{"formula": "uncovered (0001) face of ruthenium", "case": "C atom (bonded to 2 H and 2 C; one of 2 alike) of intact adsorbed (benzene)(1,3-cyclohexadiene)ruthenium, areal coverage of 0.99 per square nanometer", "xc": "RPBE ΔSCF on r2SCAN+rVV10 geometries", "remark": "its lab check passed, but had no case like this; partly dissociated, with a bond stretched by over 18%; at best metastable, as a reacted form is lower; the hole is probably overscreened in this small cell; a charge-transfer final state, so the main line may lie higher", "binding energy E_b of the carbon 1s level with respect to the Fermi energy after calibration to one experimental line [eV]": 284.94}
{"formula": "α-cristobalite SiO2(101) surface with 4.9 single silanol groups per nm²", "case": "C atom (in C3H8AlO2; bonded to H, O and 2 C) of the adsorbed product of the step O-AlMe(OiPr)* + H2O → O-Al(OH)(OiPr)* + CH4 (earlier: AlMe2(OiPr) monomer binds at O-H and loses Me as CH4), areal coverage of 0.61 per square nanometer", "xc": "r2SCAN ΔSCF on r2SCAN+rVV10 geometries", "remark": "its lab check passed, but had no case like this; the product may have lower forms", "E_B(C 1s) (adsorbate-free surface E_vac = 0, calibrated to one experimental line) [eV]": 291.72}
{"formula": "hydroxylated monoclinic HfO2(-111), with 2.3 terminal OH and 2.3 bridging OH per nm²", "case": "C atom (in C5H9O2; bonded to 2 O and C) of reacted tBuCOOH (split into C5H9O2 (on Hf) and H (on O)), coverage 0.76 per nm²", "xc": "PBEsol ΔSCF on r2SCAN+rVV10 geometries", "remark": "its lab check passed, but had no case like this; other products may be lower; less sure, as electrons probably drifted into a level that the hole pulls down", "E_B(C 1s) (adsorbate-free surface E_vac = 0, calibrated to one experimental line) [eV]": 293.37}
{"formula": "Mo(110), with half a layer of O in threefold hollows (2×1)", "case": "C atom (in C3H9Si; bonded to 3 H and Si; one of 3 alike) of reacted SiHMe3 (split into C3H9Si (on O) and H (on Mo)), coverage 0.89 per nm²", "xc": "RPBE ΔSCF on r2SCAN+rVV10 geometries", "remark": "its lab check passed, but had no case like this; other products may be lower", "binding energy E_b of the carbon 1s level with respect to the Fermi energy after calibration to one experimental line [eV]": 284.21}